Compound  Symmetry  Case  Functional  Remark  Result  measured
SrCdF₄  Cmc2₁  -  SevenNet-l3i5 (machine-learned potential)  -  maximum zone-centre vibrational frequency of the computational cell 429.3 cm⁻¹  -
ordered Al₀.₂₅In₀.₂₅Ga₀.₅P₀.₇₅As₀.₂₅  Cm  -  PBEsol  -  maximum zone-centre vibrational frequency of the computational cell 435.4 cm⁻¹; enthalpy of mixing ΔH_mix from the Fmm2 end members In₂Ga₂P₃As and Al₂Ga₂P₃As -1.701 meV per atom  -
CdI2-type CaI₂  -  -  HSE06+D3  -  maximum zone-centre vibrational frequency of the computational cell 203.0 cm⁻¹  -
Cs₃BS₂O  Pm  -  r²SCAN  -  maximum zone-centre vibrational frequency of the computational cell 1327 cm⁻¹  -
CuGaW2O8  C2/c  -  MACE-MPA-0 (machine-learned potential)  -  maximum zone-centre vibrational frequency of the computational cell 780.8 cm⁻¹  -
NaMnSb  P4/nmm  uniaxial [100] strain of -1.5%, laterally clamped  PBEsol  -  maximum zone-centre vibrational frequency of the computational cell 207.5 cm⁻¹; maximum atom-resolved spin moment 3.863 μB; energy difference ΔE with respect to the unstrained lattice 1.092 meV per atom; uniaxial stress (tension positive) -0.947 GPa  unstrained NaMnSb (PbFCl type, P4/nmm): ordered moment 4.08 μB (for Mn, extrapolated to 0 K)
MoO3  P4/ncc  -  HSE06  -  maximum zone-centre vibrational frequency of the computational cell 1076 cm⁻¹  -
In₂Al₃GaAs₄Sb₂  Cm  -  r²SCAN  -  maximum zone-centre vibrational frequency of the computational cell 354.7 cm⁻¹; enthalpy of mixing ΔH_mix from the Cm end members InGa₂As₂Sb and InAl₂As₂Sb 1.665 meV per atom  -
In₅GaAlAsSb₆  Cm  -  r²SCAN  -  maximum zone-centre vibrational frequency of the computational cell 307.3 cm⁻¹; enthalpy of mixing ΔH_mix from the Imm2 end members Ga₆AlAsSb₆ and In₆AlAsSb₆ 2.929 meV per atom  -
ordered Mg₀.₂₅Cd₀.₂₅Zn₀.₅Se₀.₂₅S₀.₇₅  Cm  -  HSE06  -  maximum zone-centre vibrational frequency of the computational cell 356.1 cm⁻¹; enthalpy of mixing ΔH_mix from the I4̄2m end members MgCdZn₂Se₄ and MgCdZn₂S₄ 4.534 meV per atom  -
Mo2WB6  R-3m  -  HSE06  doubtful: the cells may differ in a second way, such as a distortion that only some of them made, so their differences needn't come from the stated change  maximum zone-centre vibrational frequency of the computational cell 903.2 cm⁻¹  -
Cs4RbAgO2Te  P4/mmm  -  r²SCAN+D4  -  maximum zone-centre vibrational frequency of the computational cell 513.2 cm⁻¹; enthalpy of mixing ΔH_mix from the P4/mmm end members Cs₅AgO₂Te and Rb₅AgO₂Te 7.412 meV per atom  -
GaTaO₄  C2/m  -  r²SCAN  -  maximum zone-centre vibrational frequency of the computational cell 938.5 cm⁻¹  -
AuCNS  Pnnm  -  HSE06  -  maximum zone-centre vibrational frequency of the computational cell 2264 cm⁻¹  -
Nb3VO10  P1  -  r²SCAN  doubtful: the cells may differ in a second way, such as a distortion that only some of them made, so their differences needn't come from the stated change  maximum zone-centre vibrational frequency of the computational cell 1023 cm⁻¹  -
CoGa₂Se₄  I4̄2m  biaxially strained by -1.5% in the (001) plane  PET-OMat-S+D3(BJ) (machine-learned potential)  -  maximum zone-centre vibrational frequency of the computational cell 281.3 cm⁻¹; energy difference ΔE with respect to the unstrained lattice 2.349 meV per atom; average in-plane normal stress (+ tensile, − compressive) -1.077 GPa  -